Calculated properties

| Compound | Symmetry | System | Functional | Remark | Workfunction [eV] |
|---|---|---|---|---|---|
| tetragonal MgLaCu2Al(100) surface | #119 | 6.2 Å thick | LDA | - | 3.66 |
| BaPb3 | R-3m | (0001) surface, 14.2 Å film | PBEsol | - | 3.21 |
| Ru5Pt4 | I4/mmm | (001) surface, 7.6 Å film | r2SCAN | - | 5.31 |
| tetragonal Y5PdTe4(100) surface | #87 | 9.5 Å thick | TASK | - | 2.34 |
| orthorhombic ZrAu3(100) surface | #59 | 12.0 Å thick | HSE06 | - | 4.67 |
| ScInTe2 | - | (10-10) thin film, film thickness ~11 Å, plane indexed on the ordered lattice, Tl replacing the outermost In atoms | PBEsol | - | 3.66 |
| Sc2Zr3N4 | P-3m1 | (10-10) surface, 11.1 Å film | LDA | - | 3.68 |
| tetragonal Sc4NiCu3(110) surface | #123 | 4.5 Å thick | HSE06 | - | 3.34 |
| CaGe3 | - | (101) thin film, ≈13-Å-thick layer | HSE12s | doubtful: this k-mesh is coarse for a metal | 4.13 |
| tetragonal ZrPd2Ag(110) surface | #123 | 4.8 Å thick | vdW-DF-cx | doubtful | 4.06 |
| orthorhombic HfTi3Si4(010) surface | #26 | 10.1 Å thick | PBEsol | - | 4.04 |
| trigonal AuCuSn2(10-10) surface | #164 | 3.7 Å thick | HSEsol | - | 4.49 |
| La2AsTe | P4/mmm | (110) surface, 9.4 Å film | vdW-DF2 | doubtful | 3.25 |
| Ta2WMn | Pmma | (100) surface, 8.9 Å film | LDA | - | 4.89 |
| tetragonal VTaNbC3(110) surface | #107 | 6.5 Å thick | vdW-DF2 | - | 4.03 |
| tetragonal W3Mo(100) surface | #139 | 6.7 Å thick | HSE06 | - | 4.88 |
| tetragonal HfAu5Zn4(110) surface | #123 | 4.4 Å thick | HSE06 | - | 4.24 |
| Ni3Cu2Al | P-3m1 | (0001) surface, 6.2 Å film | BEEF-vdW | - | 5.12 |
| PdIn2 | - | (111) film, about 7 Å thick, with Zn for the outermost In | r2SCAN | - | 4.16 |
| Ti4In3 | - | (0001) thin film, thickness ≈ 12 Å, indexed as {0001} in the underlying hexagonal cell, Zn substituted for the outermost In | r2SCAN | - | 4.08 |
| tetragonal MgIrZn(110) surface | #107 | 13.3 Å thick | HSE06 | - | 4.29 |
| orthorhombic Zr5TiZn6(010) surface | #65 | 20.7 Å thick | HSE06 | - | 3.97 |
| tetragonal Y5Sc4In4(101) surface | #87 | 8.8 Å thick | LDA | - | 3.49 |
| Mg5Zn | R32 | (10-10) surface, 6.2 Å film | HSE06 | - | 3.42 |
| trigonal CuPd6AuSn4(10-10) surface | #164 | 3.9 Å thick | HSEsol | - | 4.61 |
| tetragonal LuPb2(101) surface | #139 | 10.9 Å thick | HSE06 | - | 3.73 |
| hexagonal Nb2CN(11-20) surface | #194 | 4.7 Å thick | HSE06 | - | 3.80 |
| tetragonal Sr2Mn3As2O2(100) surface | #139 | 7.8 Å thick | HSE06 | doubtful | 3.28 |
| rhombohedral Li4SrBi2(10-10) surface | #166 | 4.1 Å thick | rev-vdW-DF2 | doubtful | 2.89 |
| tetragonal TiIrAl2(100) surface | #119 | 5.8 Å thick | PBEsol | - | 4.33 |
| MgZrCo2 | Fm-3m | (110) surface, 8.6 Å film | HSEsol+SOC | - | 4.01 |
| monoclinic Ag2Cu3Al(001) surface | #10 | 13.1 Å thick | PBEsol | - | 4.83 |